Simulation summary

According to DFT (r2SCAN), sulvanite-type copper tantalum selenide has a dE_g/dP of -16.3 meV/GPa, a calculated volume deformation potential of the band gap aV of 0.61 eV, a calculated rate of change of the minimum vertical gap with the natural logarithm of volume of 0.86 eV and a modulus of hydrostatic compression of 37.6 GPa. According to r2SCAN+rVV10, triclinic C15H9Br3N2O4S (space group P-1) has an electron band mass of 9.10 m₀.